DFT results

wurtzite GaN with In on 33.3% of the cation sites, (0001) film at -1% biaxial strain, one quasi-random Ga32In16N48 cell, lowest unconstrained path found for polarization reversal in 48 formula units / GGA-PBEsol (remark: not checked against measurements) / ferroelectric switching barrier: 108.6 meV per formula unit
polar orthorhombic (Pca21) Hf0.5Zr0.5O2 with Al on 6.25% of the cation sites and compensating vacancies on 1.56% of the O sites, stress-free, one quasi-random Hf15Zr15Al2O63 cell, uniform polarization reversal with the polar and spacer layers swapping roles / GGA-PBEsol (remark: not checked against measurements) / ferroelectric switching barrier: 42.8 meV per formula unit / energy difference between the reversed and initial states at fixed dopant positions: 23.5 meV per formula unit / spontaneous polarisation along c, taken as half the switched charge: 44.6 μC/cm2
polar orthorhombic (space group No. 29, Pca2_1) HfO₂ containing V on 12.5% of cation sites and compensating cation-site vacancies on 3.12% of cation sites, unstressed, one Hf₂₇V₄O₆₄ SQS, uniform polarization inversion, polar → tetragonal → reversed polar / HSE06 on r2SCAN+rVV10 geometries (remark: not checked against measurements; the tetragonal structure is distorted) / ferroelectric switching barrier: 85.9 meV per formula unit
wurtzite GaN co-doped with Ca (25% of cation sites) and Si (25% of cation sites), zero stress, single Ga₂₄Ca₁₂Si₁₂N₄₈ SQS, lowest-energy unconstrained switching path found, 48 f.u. reversed / r2SCAN+rVV10 (remark: not checked against measurements) / ferroelectric switching barrier: 57.9 meV per formula unit
Y- and F-doped o-Hf₀.₅Zr₀.₅O₂ (Pca2₁), Y on 6.25% of cation sites and F on 3.12% of anion sites, fully relaxed, one Hf₁₅Zr₁₅Y₂O₆₂F₂ SQS, uniform shift-across (SA) switching path through Pbcm, O passing through the cation planes / r²SCAN (remark: not checked against measurements) / ferroelectric switching barrier: 153.0 meV per formula unit / energy difference between the reversed and initial states at fixed dopant positions: 0.9 meV per formula unit / spontaneous polarisation along c, taken as half the switched charge: 66.4 μC/cm2
wurtzite AlN with B on 8.33% of the cation sites and Lu on 8.33% of the cation sites, stress-free, one quasi-random Al40B4Lu4N48 cell, uniform polarization reversal through the layered hexagonal structure / DFT-LDA (remark: not checked against measurements) / ferroelectric switching barrier: 231.1 meV per formula unit / energy difference between the reversed and initial states at fixed dopant positions: -10.2 meV per formula unit / spontaneous polarisation along c, taken as half the switched charge: 133.6 μC/cm2
La- and F-doped o-HfO₂ (Pca2₁), La on 3.12% of cation sites and F on 1.56% of anion sites, no applied stress, Hf₃₁LaO₆₃F quasirandom supercell (one configuration), homogeneous reversal via polar-spacer layer interchange / GGA-PBEsol (remark: not checked against measurements) / ferroelectric switching barrier: 86.3 meV per formula unit / energy difference between the reversed and initial states at fixed dopant positions: 13.9 meV per formula unit / spontaneous polarisation along c, taken as half the switched charge: 52.4 μC/cm2
polar orthorhombic (Pca21) HfO2 with W on 6.25% of the cation sites and compensating vacancies on 3.12% of the cation sites, stress-free, one quasi-random Hf29W2O64 cell, uniform polarization reversal through the tetragonal structure / DFT-LDA (remark: not checked against measurements; the tetragonal structure is distorted) / ferroelectric switching barrier: 61.0 meV per formula unit / energy difference between the reversed and initial states at fixed dopant positions: 2.9 meV per formula unit / spontaneous polarisation along c, taken as half the switched charge: 57.3 μC/cm2
polar orthorhombic (Pca21) HfO2, (101) film at +2% biaxial strain, uniform polarization reversal with the polar and spacer layers swapping roles / r²SCAN (remark: not checked against measurements; another path to the same state is lower) / ferroelectric switching barrier: 51.7 meV per formula unit
polar Pca2₁ ZrO₂ containing Gd on 6.25% of cation sites together with compensating O-site vacancies on 1.56% of O sites, ε = -1% (biaxial), (001) film, Zr₃₀Gd₂O₆₃ SQS supercell, uniform P reversal, spacer and polar layers trading places / DFT-LDA (remark: not checked against measurements) / ferroelectric switching barrier: 19.6 meV per formula unit / energy difference between the reversed and initial states at fixed dopant positions: 12.7 meV per formula unit / spontaneous polarisation along c, taken as half the switched charge: 50.0 μC/cm2
polar orthorhombic (Pca21) ZrO2 with Sc on 6.25% of the cation sites and compensating vacancies on 1.56% of the O sites, (111) film at 0% biaxial strain, one quasi-random Zr30Sc2O63 cell, lowest unconstrained path found for polarization reversal in 32 formula units / r²SCAN (remark: not checked against measurements; its saddle is one of uniform reversal) / ferroelectric switching barrier: 28.8 meV per formula unit
wurtzite ZnO containing 66.7 at.% magnesium relative to total cations, biaxially strained (+1%) (0001) film, single Mg₃₂Zn₁₆O₄₈ SQS, coherent polarization reversal through the layered hexagonal phase / r²SCAN (remark: not checked against measurements) / ferroelectric switching barrier: 88.8 meV per formula unit / energy difference between the reversed and initial states at fixed dopant positions: -0.2 meV per formula unit